{"formula": "Cd1 Mn4 O8 Zn1", "sg": "F222", "xc": "DFT-PBEsol", "ΔEf [eV atom⁻¹]": -1.59}
{"formula": "Hf1 O4 V1", "sg": "P4̄2₁m", "case": "ferromagnetic", "xc": "TPSS", "remark": "doubtful: it includes the strain energy of another functional's geometry", "ΔEf [eV atom⁻¹]": -2.90}